Computed values

| crystal | space group | system | theory | remark | total magnetization of the cell [μ_B] | largest single-site spin moment (m$_{max}$) [μ_B] |
|---|---|---|---|---|---|---|
| Mg$_3$ZnS$_4$ | Pm$\bar{3}$m | Ag$_{Zn}$ defect, 1-in-4 replacement | DFT (r2SCAN) | doubtful | 0.407 | 0.072 |
| aluminium oxide (Al$_2$O$_3$) | R$\bar{3}$ | Zn$_{Al}$ defect (site 1 of 3), 1-in-16 replacement | DFT-LDA | - | 0.999 | 0.147 |
| AlGaB2P4 | P3m1 | neutral B-on-P antisite (site 2 of 4), 32-atom cell | RPBE | - | 0.000 | 0.000 |
| silver aluminum oxide (AgAlO$_2$) | P6$_3$/mmc | H$_{i}^{×}$ defect, calculated in a cell of 32 atoms | PW91 | doubtful | 0.120 | 0.020 |
| MgSnO$_2$ | Pm | Ga$_{Mg}$ defect (site 2 of 3), 1-in-6 replacement | r²SCAN+D3(BJ) | doubtful | 0.162 | 0.011 |
| LaYNb$_2$O$_8$ | C2 | H$_{O}$ defect (site 4 of 4), 1-in-16 replacement | vdW-DF2 | - | 1 | 0.636 |
| Cd$_3$S$_2$Se | P3m1 | Cl$_{Se}$ defect (site 2 of 2), Cl doping level: 25% | DFT-LDA | doubtful | 0.146 | 0.087 |
| GeSi$_5$N$_8$ | Pm | C$_{N}$ defect (site 7 of 8), C doping level: 12.5% | DFT (PBE) | - | 1 | 0.758 |
| M'-yttrium tantalate | - | N$_{O}$ defect (4-fold site), N doping level: 6.25% | DFT (r2SCAN) | - | 0.999 | 0.481 |
| In3GaAl2As6 | P3m1 | neutral Ga-on-As antisite (site 2 of 6), 36-atom cell | DFT (r2SCAN) | doubtful: the moment doesn't fit the electron count, so bands are partly filled on this k-mesh | 0.667 | 0.108 |
| GeSb$_2$Se$_2$Te$_2$ | R3m | V$_{Ge}^{×}$ defect, calculated in a cell of 28 atoms | DFT-LDA | doubtful | 0.195 | 0.033 |
| Hf2S3Se | P3m1 | Nb substituting for Hf (next to 6 S), under -1.5% of biaxial strain in the (0001) plane, 1 in 8 | vdW-DF-cx | doubtful | 0.484 | 0.283 |